Task: estimate the r2SCAN result for Hf2TiRh3Ni2B in Amm2, No. 38.
Answer: mean bond length at the Ti site for 13-fold coordination 2.764 Å